Calculated properties

At the r²SCAN on HSE06 geometries level, a substitutional palladium impurity at the hafnium site (PdHf) in m-HfO2 (charge -3, spin 1/2, about C1 symmetry, nucleus: O with 3 Hf at 2.11 to 2.16 Å and 1 Pd at 2.26 Å, 2.26 Å from the atom with the most spin) (remark: in a test radical the isotropic part was over 25% off the all-electron value) shows an a_iso(¹⁷O) of -57.6 MHz and a ¹⁷O anisotropic HFCC A_aniso (A∥ = A_iso + 2A_aniso) of -12.7 MHz. At the RPBE level, InAs [F-43m] ([111] tensile test under a steady hydrostatic tensile preload of 2 GPa, otherwise free to deform, stress and strain zeroed after preloading) shows a true axial stress σ_t under 1% tensile strain of 0.68 GPa, a true axial stress σ_t under 2.5% tensile strain of 1.63 GPa, a true axial stress σ_t under 5% tensile strain of 3.05 GPa, a true axial stress σ_t under 7.5% tensile strain of 4.18 GPa, a true axial stress σ_t under 10% tensile strain of 4.90 GPa and a true axial stress σ_t under 11.9% tensile strain of 5.08 GPa.